First-principles data

- diamond cubic Si, O–S defect pair (Oᵢ–S(Si)), charge +1, spin 1/2, about C1 symmetry, nucleus: Si with 4 Si at 2.35 to 2.36 Å, 3.64 Å from the atom with the most spin: DD-PBE0 on HSE06 geometries atomic spin population (Voronoi partitioning) 0.029 electrons
- alpha-quartz SiO2 in P3221, Ge on Si's site next to N on O's site, charge +1, spin 1, about C1 symmetry, nucleus: Si with 3 O at 1.58 Å and 1 N at 1.81 Å, 1.81 Å from the atom with the most spin: PBEsol on HSE06 geometries atomic spin population (Voronoi partitioning) -0.006 electrons
- zincblende GeSi in F4̄3m, vacancy–B defect pair (VSi–BGe), an ordered alloy, charge -1, spin 1, about C3v symmetry, nucleus: Ge with 4 Si at 2.40 to 2.41 Å, 4.08 Å from the atom with the most spin, mean of 3 alike: PBEsol on HSE06 geometries (remark: the ground state is unsure) atomic spin population (Voronoi partitioning) 0.025 electrons
- 4H-CSi in P6₃mc, Cl replacing C (ClC), 4H polytype, charge +2, spin 1/2, on the hexagonal site of C, about Cs symmetry, nucleus: Si with 4 C at 1.88 to 1.90 Å and 1 Si at 2.62 Å, 2.62 Å from the atom with the most spin, mean of 2 alike: PBEsol on HSE06 geometries atomic spin population (Voronoi partitioning) 0.043 electrons
- baddeleyite-type HfO₂, F–N defect pair (Fᵢ–N(O)), charge -1, spin 1/2, on the O site with 3 Hf at a mean 2.08 Å, about C1 symmetry, nucleus: Hf with 7 O at 2.04 to 2.25 Å, 4.37 Å from the atom with the most spin: DD-PBE0 on HSE06 geometries (remark: this charge is never the stable one) atomic spin population (Voronoi partitioning) 0.004 electrons
- β-N₄Si₃, vacancy–Si defect pair (VN–SiN), charge +1, spin 1/2, on the N site with 3 Si at a mean 1.73 Å and the N site with 3 Si at a mean 1.74 Å, about C1 symmetry, nucleus: Si with 3 N at 1.73 to 1.74 Å, 3.02 Å from the atom with the most spin: r2SCAN on HSE06 geometries atomic spin population (Voronoi partitioning) 0.203 electrons